| compound | space group | method | result |
|---|---|---|---|
| C17H11NO4 | P-1, no. 2 | r2SCAN+rVV10 shifted to the HSE06 gap | long-wavelength index of refraction 1.84; high-frequency relative permittivity 3.37; index of refraction at 589 nm 1.89; Δn(λ → ∞) 0.320; birefringence (λ = 589 nm) 0.357; Abbe number 20 |
| LiCuSbO4 | Imma, no. 74 | r2SCAN shifted to the HSE06 gap | long-wavelength index of refraction 1.88; high-frequency relative permittivity 3.55; index of refraction at 589 nm 1.93; Δn(λ → ∞) 0.075; birefringence (λ = 589 nm) 0.081; Abbe number 23 |
| Tl2PbGeS4 | P2_1/c, no. 14 | r2SCAN+rVV10 shifted to the HSE06 gap | long-wavelength index of refraction 2.77; high-frequency relative permittivity 7.66; index of refraction at 589 nm 3.06; Δn(λ → ∞) 0.006; birefringence (λ = 589 nm) 0.021; direct absorption onset at α = 1 μm⁻¹ 2.66 eV |
| AgCrZrS4 | P2/m | r2SCAN shifted to the HSE06 gap | long-wavelength index of refraction 3.04; high-frequency relative permittivity 9.22; index of refraction at 589 nm 3.68; Δn(λ → ∞) 0.271; birefringence (λ = 589 nm) 0.301; direct absorption onset at α = 1 μm⁻¹ 1.41 eV |
| ScSAt | Pmmn | r2SCAN+rVV10 shifted to the HSE06 gap | long-wavelength index of refraction 2.49; high-frequency relative permittivity 6.18; index of refraction at 589 nm 2.76; Δn(λ → ∞) 0.210; birefringence (λ = 589 nm) 0.289; direct absorption onset at α = 1 μm⁻¹ 2.48 eV |
| FrK2Au3Bi2 | R-3m, no. 166 | r2SCAN+rVV10 shifted to the HSE06 gap | long-wavelength index of refraction 3.34; high-frequency relative permittivity 11.2; index of refraction at 589 nm 4.25; Δn(λ → ∞) 0.193; birefringence (λ = 589 nm) 0.372; direct absorption onset at α = 1 μm⁻¹ 1.39 eV |
| Na2LiAsBr6 | R3, no. 146 | r2SCAN+rVV10 shifted to the HSE06 gap | long-wavelength index of refraction 2.05; high-frequency relative permittivity 4.21; index of refraction at 589 nm 2.16; Δn(λ → ∞) 0.023; birefringence (λ = 589 nm) 0.030; Abbe number 12 |
| CsRb5Bi2 | P3m1, no. 156 | r2SCAN+rVV10 shifted to the HSE06 gap | long-wavelength index of refraction 2.82; high-frequency relative permittivity 7.93; index of refraction at 589 nm 2.27; Δn(λ → ∞) 0.234; birefringence (λ = 589 nm) 0.260; direct absorption onset at α = 1 μm⁻¹ 0.57 eV |